Simulation summary

LuMo$_{5}$ (P4/mmm); PET-OMat-S (machine-learned potential); elastic stiffness c44 62.78 GPa; Poisson's ratio (Voigt–Reuss–Hill average) 0.316; longitudinal acoustic velocity (polycrystalline average) 5.071 km/s; shear sound speed (polycrystalline) 2.631 km/s; Debye temperature from elastic constants 340.0 K
Y$_{3}$Zn (P4/mmm); PET-OMat-S (machine-learned potential); elastic stiffness c44 31.98 GPa; Poisson's ratio (Voigt–Reuss–Hill average) 0.262; longitudinal acoustic velocity (polycrystalline average) 3.917 km/s; shear sound speed (polycrystalline) 2.224 km/s; Debye temperature from elastic constants 242.7 K
BaScGa (P4/nmm); SevenNet-l3i5 (machine-learned potential) (remark: doubtful: it relaxed to a cell whose proportions differ from the given one's by over 8%); elastic stiffness c44 13.31 GPa; Poisson's ratio (Voigt–Reuss–Hill average) 0.295; longitudinal acoustic velocity (polycrystalline average) 3.164 km/s; shear sound speed (polycrystalline) 1.706 km/s; Debye temperature from elastic constants 177.7 K
In$_{4}$Al$_{2}$As$_{3}$P$_{3}$ (P3m1); PET-OMat-S (machine-learned potential); elastic stiffness c44 27.20 GPa; Poisson's ratio (Voigt–Reuss–Hill average) 0.271; empirically estimated Vickers hardness 4.755 GPa; longitudinal acoustic velocity (polycrystalline average) 4.757 km/s; shear sound speed (polycrystalline) 2.665 km/s; Debye temperature from elastic constants 298.3 K
In3P2Sb (I-4m2); DFT-PBEsol; elastic stiffness c44 33.94 GPa; Poisson's ratio (Voigt–Reuss–Hill average) 0.298; empirically estimated Vickers hardness 3.994 GPa; longitudinal acoustic velocity (polycrystalline average) 4.213 km/s; shear sound speed (polycrystalline) 2.261 km/s; Debye temperature from elastic constants 246.8 K
CaMgSi (F-43m); DFT-PBEsol; elastic stiffness c44 26.05 GPa; Poisson's ratio (Voigt–Reuss–Hill average) 0.221; longitudinal acoustic velocity (polycrystalline average) 6.537 km/s; shear sound speed (polycrystalline) 3.914 km/s; Debye temperature from elastic constants 441.9 K
ordered Hg$_{0.25}$Cd$_{0.75}$S$_{0.5}$Te$_{0.5}$ (P3m1); Stillinger-Weber (force field); elastic stiffness c44 23.15 GPa; Poisson's ratio (Voigt–Reuss–Hill average) 0.290; longitudinal acoustic velocity (polycrystalline average) 3.612 km/s; shear sound speed (polycrystalline) 1.963 km/s; Debye temperature from elastic constants 212.0 K
SrCaAuSb (F$\bar{4}$3m); DFT-PBEsol; elastic stiffness c44 19.11 GPa; Poisson's ratio (Voigt–Reuss–Hill average) 0.278; longitudinal acoustic velocity (polycrystalline average) 3.420 km/s; shear sound speed (polycrystalline) 1.897 km/s; Debye temperature from elastic constants 208.7 K
Nb$_{2}$Ge$_{3}$ (I4/mmm); PET-OMat-S (machine-learned potential); elastic stiffness c44 55.71 GPa; Poisson's ratio (Voigt–Reuss–Hill average) 0.301; longitudinal acoustic velocity (polycrystalline average) 5.179 km/s; shear sound speed (polycrystalline) 2.761 km/s; Debye temperature from elastic constants 358.4 K
ordered Ba$_{0.25}$Ca$_{0.75}$Se (P4/mmm); PET-MAD-S 1.6 (machine-learned potential); elastic stiffness c44 24.98 GPa; Poisson's ratio (Voigt–Reuss–Hill average) 0.233; longitudinal acoustic velocity (polycrystalline average) 4.655 km/s; shear sound speed (polycrystalline) 2.747 km/s; Debye temperature from elastic constants 294.4 K
Co$_{4}$NiAu (P4/mmm); MACE-MPA-0 (machine-learned potential); elastic stiffness c44 102.0 GPa; Poisson's ratio (Voigt–Reuss–Hill average) 0.311; longitudinal acoustic velocity (polycrystalline average) 5.104 km/s; shear sound speed (polycrystalline) 2.674 km/s; Debye temperature from elastic constants 385.6 K
PdInSn (P6$_{3}$mc); PET-OMat-S (machine-learned potential); elastic stiffness c44 21.03 GPa; Poisson's ratio (Voigt–Reuss–Hill average) 0.408; longitudinal acoustic velocity (polycrystalline average) 3.110 km/s; shear sound speed (polycrystalline) 1.223 km/s; Debye temperature from elastic constants 144.8 K
ScAgCuIn (F-43m); hybrid DFT (HSE06); elastic stiffness c44 66.50 GPa; Poisson's ratio (Voigt–Reuss–Hill average) 0.326
SrMg$_{2}$S$_{3}$ (P$\bar{3}$m1); PET-MAD-S 1.6 (machine-learned potential); elastic stiffness c44 47.16 GPa; Poisson's ratio (Voigt–Reuss–Hill average) 0.244; longitudinal acoustic velocity (polycrystalline average) 6.308 km/s; shear sound speed (polycrystalline) 3.670 km/s; Debye temperature from elastic constants 441.7 K
ordered Rb$_{0.5}$Na$_{0.5}$MgBi (P4mm); SG4; elastic stiffness c44 5.08 GPa; Poisson's ratio (Voigt–Reuss–Hill average) 0.266; longitudinal acoustic velocity (polycrystalline average) 2.430 km/s; shear sound speed (polycrystalline) 1.372 km/s; Debye temperature from elastic constants 141.6 K
CaMgSe$_{2}$ (R$\bar{3}$m); SevenNet-l3i5 (machine-learned potential); elastic stiffness c44 28.96 GPa; Poisson's ratio (Voigt–Reuss–Hill average) 0.275; longitudinal acoustic velocity (polycrystalline average) 4.857 km/s; shear sound speed (polycrystalline) 2.707 km/s; Debye temperature from elastic constants 312.6 K
Cd$_{3}$HgZn$_{2}$S$_{6}$ (P3m1); PET-OMat-S (machine-learned potential); elastic stiffness c44 18.77 GPa; Poisson's ratio (Voigt–Reuss–Hill average) 0.333; longitudinal acoustic velocity (polycrystalline average) 4.140 km/s; shear sound speed (polycrystalline) 2.074 km/s; Debye temperature from elastic constants 239.4 K
Mg$_{4}$PtCu (I422); DFT-PBEsol; elastic stiffness c44 35.07 GPa; direction-averaged Drude plasma frequency 6.032 eV; bare in-plane plasma frequency ω$_{p}$,ab 6.501 eV; c-axis Drude plasma frequency 4.963 eV; (ρλ)_avg over directions 12.30 10⁻¹⁶ Ω m²; product of resistivity and electron mean free path in the ab plane 10.81 10⁻¹⁶ Ω m²
LaZnAsN (R3m); MACE-MPA-0 (machine-learned potential) (remark: doubtful: it relaxed to a cell whose proportions differ from the given one's by over 8%); elastic stiffness c44 19.77 GPa; Poisson's ratio (Voigt–Reuss–Hill average) 0.418; longitudinal acoustic velocity (polycrystalline average) 3.593 km/s; shear sound speed (polycrystalline) 1.352 km/s; Debye temperature from elastic constants 164.6 K
Al$_{3}$PBi$_{2}$ (P3m1); DFT-PBEsol; elastic stiffness c44 20.01 GPa; Poisson's ratio (Voigt–Reuss–Hill average) 0.289; longitudinal acoustic velocity (polycrystalline average) 4.042 km/s; shear sound speed (polycrystalline) 2.203 km/s; Debye temperature from elastic constants 241.7 K
Cu3TaSe3Te (R3m); PET-OMat-S (machine-learned potential); elastic stiffness c44 23.24 GPa; maximum phonon frequency at Γ (simulation cell) 265.4 cm-1; Poisson's ratio (Voigt–Reuss–Hill average) 0.240; longitudinal acoustic velocity (polycrystalline average) 3.113 km/s; shear sound speed (polycrystalline) 1.822 km/s; Debye temperature from elastic constants 207.9 K
BaCa$_{2}$Sb$_{2}$ (P$\bar{3}$m1); PET-OMAD-S (machine-learned potential); elastic stiffness c44 23.97 GPa; Poisson's ratio (Voigt–Reuss–Hill average) 0.274; longitudinal acoustic velocity (polycrystalline average) 3.613 km/s; shear sound speed (polycrystalline) 2.018 km/s; Debye temperature from elastic constants 199.7 K
CaLiScIn (F-43m); DFT-PBEsol; elastic stiffness c44 40.33 GPa; Poisson's ratio (Voigt–Reuss–Hill average) 0.240; longitudinal acoustic velocity (polycrystalline average) 4.710 km/s; shear sound speed (polycrystalline) 2.755 km/s; Debye temperature from elastic constants 315.5 K
InAl$_{2}$ (I4/mmm); PET-OMat-S (machine-learned potential); elastic stiffness c44 3.96 GPa; Poisson's ratio (Voigt–Reuss–Hill average) 0.405
Nb$_{3}$CN$_{2}$ (I4/mmm); PET-OMAD-S (machine-learned potential); elastic stiffness c44 113.5 GPa; Poisson's ratio (Voigt–Reuss–Hill average) 0.278; longitudinal acoustic velocity (polycrystalline average) 7.727 km/s; shear sound speed (polycrystalline) 4.288 km/s; Debye temperature from elastic constants 644.3 K
SrRuRhP$_{2}$ (I$\bar{4}$m2); SevenNet-l3i5 (machine-learned potential); elastic stiffness c44 12.18 GPa; Poisson's ratio (Voigt–Reuss–Hill average) 0.357; longitudinal acoustic velocity (polycrystalline average) 4.354 km/s; shear sound speed (polycrystalline) 2.051 km/s; Debye temperature from elastic constants 258.9 K
ordered Hg$_{0.25}$Zn$_{0.75}$S$_{0.25}$Te$_{0.75}$ (R3m); Stillinger-Weber (force field); elastic stiffness c44 20.66 GPa; Poisson's ratio (Voigt–Reuss–Hill average) 0.344; longitudinal acoustic velocity (polycrystalline average) 3.868 km/s; shear sound speed (polycrystalline) 1.887 km/s; Debye temperature from elastic constants 210.1 K
YTaB4 (P6/mmm); PET-OMat-S (machine-learned potential); elastic stiffness c44 232.5 GPa; Poisson's ratio (Voigt–Reuss–Hill average) 0.132; longitudinal acoustic velocity (polycrystalline average) 7.721 km/s; shear sound speed (polycrystalline) 5.027 km/s; Debye temperature from elastic constants 752.4 K
Mg2Hg2Se3Te (P3m1); DFT-PBEsol; elastic stiffness c44 11.36 GPa; Poisson's ratio (Voigt–Reuss–Hill average) 0.369; longitudinal acoustic velocity (polycrystalline average) 3.293 km/s; shear sound speed (polycrystalline) 1.502 km/s; Debye temperature from elastic constants 163.9 K
LaCu$_{2}$Al$_{3}$ (P6/mmm); MACE-MPA-0 (machine-learned potential); elastic stiffness c44 60.88 GPa; Poisson's ratio (Voigt–Reuss–Hill average) 0.258; longitudinal acoustic velocity (polycrystalline average) 5.311 km/s; shear sound speed (polycrystalline) 3.031 km/s; Debye temperature from elastic constants 383.5 K
Ti$_{3}$AlN$_{2}$ MAX phase; SevenNet-l3i5 (machine-learned potential); elastic stiffness c44 88.48 GPa; Poisson's ratio (Voigt–Reuss–Hill average) 0.284; longitudinal acoustic velocity (polycrystalline average) 8.409 km/s; shear sound speed (polycrystalline) 4.615 km/s; Debye temperature from elastic constants 669.3 K
hafnium germanate (I4$_{1}$/amd); MACE-MPA-0 (machine-learned potential); elastic stiffness c44 74.17 GPa; maximum phonon frequency at Γ (simulation cell) 867.2 cm-1; Poisson's ratio (Voigt–Reuss–Hill average) 0.329; longitudinal acoustic velocity (polycrystalline average) 6.399 km/s; shear sound speed (polycrystalline) 3.232 km/s; Debye temperature from elastic constants 473.1 K